Calculated properties

crystal & symmetry & system & theory & remark & result \\
\hline
Nb8Si & I4/mmm & - & PBEsol & doubtful: the cell is unstable against strain in DFT & elastic stiffness coefficient c$_{11}$ 193.8 GPa; elastic stiffness coefficient c$_{12}$ 228.0 GPa; elastic stiffness coefficient c$_{13}$ 142.2 GPa; elastic stiffness coefficient c$_{33}$ 254.5 GPa; elastic stiffness coefficient c$_{44}$ 53.88 GPa \\
BaSr$_2$Bi$_2$O$_6$ & I4/mmm & - & PBEsol & without LO-TO splitting & highest-frequency Γ mode without LO–TO splitting 622 cm-1 \\
BiSbTe2Se2 & Cm & at 1 GPa & AK13 & doubtful: the cells may differ in a second way, such as a distortion that only some of them made, so their differences needn't come from the stated change & computed energy band gap 0.00 eV \\
NbVRh$_6$ & P$\bar{6}$m2 & - & r2SCAN & - & incompressibility 274 GPa \\
CuBS2 & I-42d & +0.8% biaxial strain in the (100) plane & PET-OMAD-S (machine-learned potential) & - & strain energy 0.949 meV atom⁻¹; half-trace of the in-plane stress tensor (compression negative) 1.374 GPa \\
NbMo$_7$ & P4/mmm & shear strain of +2.4% between the [100] and [001] directions & r2SCAN & - & average DOS within approximately ±0.2 eV of the Fermi level 0.507 states/eV per atom; strain energy 2.889 meV atom⁻¹; stress in shear 2.501 GPa \\
HfCuSiP & P4/nmm & - & MS2 & - & average DOS within approximately ±0.2 eV of the Fermi level 0.157 states/eV per atom \\
Cs$_6$TeSO$_8$F$_2$ & F$\bar{4}$3m & - & PBEsol & - & average volume per atom 24.2 Å³ per atom \\